Calculated properties

Crystal  Space group  Functional  Real part of the dielectric function at 633 nm  Imaginary part of the dielectric function at 633 nm
Al6Au12Sr  R-3m  r²SCAN  -22  15
GaAg3La  Cmcm  r²SCAN  -8.8  13
Ni3Te4Se2  C2/m  r²SCAN  -9.2  24
MnSbS2  R-3m  r²SCAN  -2.2  11